Formula  Symmetry  System  Method  Result  experiment
tetragonal LaPdIn5  P4/mmm, tetragonal  -  r²SCAN+rVV10  mass per unit volume 8.00 g/cm3; energy relative to competing phases -3 meV atom⁻¹; cohesion energy 3.70 eV/atom; density of states at the Fermi level 0.41 per eV per atom  -
ψ-Au3In2  -  -  r²SCAN  mass per unit volume 12.85 g/cm3; energy relative to competing phases 7 meV atom⁻¹; cohesion energy 3.23 eV/atom; density of states at the Fermi level 0.26 per eV per atom  -
LiBa2Ge  R3m  -  rev-vdW-DF2  mass per unit volume 3.66 g/cm3; energy relative to competing phases 40 meV atom⁻¹; density of states at the Fermi level 0.74 per eV per atom  -
SrSn3Te4  R-3m  no spin  r²SCAN+rVV10  mass per unit volume 5.97 g/cm3; cohesion energy 3.49 eV/atom  -
orthorhombic CaGe2O3  Pnma, orthorhombic  -  r²SCAN+rVV10  mass per unit volume 4.04 g/cm3; energy relative to competing phases 202 meV atom⁻¹; cohesion energy 5.11 eV/atom  -
orthorhombic iron cobaltite (Co2FeO4)  Imma, orthorhombic  -  r²SCAN+U  mass per unit volume 5.57 g/cm3; energy relative to competing phases 29 meV atom⁻¹  -
tetragonal ordered Cd0.5Zn0.5Se  P-4m2, tetragonal  -  r²SCAN  mass per unit volume 5.44 g/cm3; energy relative to competing phases 15 meV atom⁻¹; cohesion energy 2.69 eV/atom  -
orthorhombic MgNiP  Pnma, orthorhombic  -  r²SCAN  mass per unit volume 4.71 g/cm3; energy relative to competing phases 21 meV atom⁻¹; cohesion energy 3.90 eV/atom; density of states at the Fermi level 0.43 per eV per atom  -
rhombohedral LiErS2  R-3m, rhombohedral  -  r²SCAN  mass per unit volume 4.97 g/cm3; energy relative to competing phases -65 meV atom⁻¹  -
tetragonal tritin tetroxide (Sn3O4)  P42/mbc, tetragonal  -  r²SCAN  mass per unit volume 5.95 g/cm3; cohesion energy 4.59 eV/atom  -
tetragonal Sc2IrGa8  P4/mmm, tetragonal  -  r²SCAN+rVV10  mass per unit volume 7.55 g/cm3; energy relative to competing phases 1 meV atom⁻¹; cohesion energy 4.21 eV/atom; density of states at the Fermi level 0.32 per eV per atom  -
orthorhombic SrSbF5  Pbcm, orthorhombic  -  r²SCAN+rVV10  mass per unit volume 4.79 g/cm3; energy relative to competing phases -38 meV atom⁻¹; cohesion energy 4.62 eV/atom  -
monoclinic Mn3(SeO3)4  P21/c, monoclinic  -  r²SCAN+U+rVV10  mass per unit volume 4.28 g/cm3; energy relative to competing phases 18 meV atom⁻¹  -
triclinic AgZn3GaS5  P1, triclinic  -  r²SCAN  mass per unit volume 4.36 g/cm3; energy relative to competing phases 13 meV atom⁻¹; cohesion energy 3.30 eV/atom  -
rhombohedral Pt3Se2  R32, rhombohedral  -  r²SCAN  mass per unit volume 13.11 g/cm3; energy relative to competing phases 242 meV atom⁻¹; cohesion energy 4.51 eV/atom; density of states at the Fermi level 0.42 per eV per atom  -
cubic potassium hexachlorotellurate  -  -  r²SCAN+rVV10  mass per unit volume 2.75 g/cm3; energy relative to competing phases 15 meV atom⁻¹; cohesion energy 2.87 eV/atom  K2TeCl6 (phase not stated): density 2.645 g/cm³
Ac6OsO12  R-3  -  r²SCAN  mass per unit volume 8.66 g/cm3; energy relative to competing phases 9 meV atom⁻¹; cohesion energy 6.45 eV/atom  -
monoclinic Cd2MoO4(SeO3)  P21, monoclinic  -  r²SCAN  mass per unit volume 4.87 g/cm3; energy relative to competing phases 12 meV atom⁻¹; cohesion energy 4.30 eV/atom  -
layered Li2MnO3  C2/m  -  r²SCAN+rVV10  mass per unit volume 4.00 g/cm3; energy relative to competing phases -86 meV atom⁻¹; cohesion energy 4.84 eV/atom  density 3.868 g/cm³ (monoclinic C/2m, powder, pycnometry)
monoclinic Ba5Si8O21  Cc, monoclinic  -  r²SCAN  mass per unit volume 3.88 g/cm3; energy relative to competing phases 3 meV atom⁻¹; cohesion energy 6.34 eV/atom  Ba5Si8O21 (C2/c): density 3.93 g/cm³ (Eu-doped)
monoclinic Cu3In2GaSe6  C2, monoclinic  -  r²SCAN  mass per unit volume 5.65 g/cm3; energy relative to competing phases 4 meV atom⁻¹; cohesion energy 3.44 eV/atom  -
Ca2Pd3Bi4  I4/mmm  -  GGA-PBEsol  mass per unit volume 9.23 g/cm3; energy relative to competing phases 41 meV atom⁻¹; density of states at the Fermi level 0.46 per eV per atom  -
tetragonal Sc5GeTe4  I4/m, tetragonal  -  r²SCAN  mass per unit volume 5.42 g/cm3; energy relative to competing phases 27 meV atom⁻¹; cohesion energy 4.57 eV/atom; density of states at the Fermi level 0.64 per eV per atom  -
tetragonal Th2N2Te  I4/mmm, tetragonal  -  rev-vdW-DF2  mass per unit volume 9.44 g/cm3; energy relative to competing phases -323 meV atom⁻¹  density 9.44 g/cm³ (U2N2Sb type, X-ray density, X-ray diffraction)
orthorhombic Ag3Au5  Cmmm, orthorhombic  -  r²SCAN  mass per unit volume 15.61 g/cm3; energy relative to competing phases 1 meV atom⁻¹; cohesion energy 3.28 eV/atom; density of states at the Fermi level 0.25 per eV per atom  -
wurtzite aluminum nitride  P63mc, hexagonal  -  r²SCAN  mass per unit volume 3.27 g/cm3; energy relative to competing phases -1623 meV atom⁻¹; cohesion energy 5.82 eV/atom  density 3.3 g/cm³ (wurtzite, 298 K), cohesive energy 267 kcal/mol (four-coordinate structure)
CuZn3InS5  P1  -  r²SCAN+rVV10  mass per unit volume 4.45 g/cm3; energy relative to competing phases 11 meV atom⁻¹; cohesion energy 3.55 eV/atom  -
Mn2Co  I4/mmm  -  r²SCAN  mass per unit volume 7.45 g/cm3; energy relative to competing phases -81 meV atom⁻¹; cohesion energy 3.96 eV/atom; density of states at the Fermi level 0.15 per eV per atom  -
monoclinic Sc3PdGa3  C2/m, monoclinic  -  r²SCAN  mass per unit volume 5.63 g/cm3; energy relative to competing phases 15 meV atom⁻¹; cohesion energy 4.29 eV/atom; density of states at the Fermi level 0.49 per eV per atom  -
tetragonal Hf3Ge2  P4/mbm, tetragonal  -  r²SCAN  mass per unit volume 12.09 g/cm3; energy relative to competing phases -15 meV atom⁻¹; cohesion energy 6.18 eV/atom; density of states at the Fermi level 0.60 per eV per atom  -
tetragonal Pd6SnSb  P4/mmm, tetragonal  -  r²SCAN  mass per unit volume 11.31 g/cm3; energy relative to competing phases 31 meV atom⁻¹; cohesion energy 4.22 eV/atom; density of states at the Fermi level 0.42 per eV per atom  -
rhombohedral ordered MgSe0.5S0.5  R-3m, rhombohedral  -  r²SCAN+rVV10  mass per unit volume 3.51 g/cm3; energy relative to competing phases 13 meV atom⁻¹; cohesion energy 3.93 eV/atom  -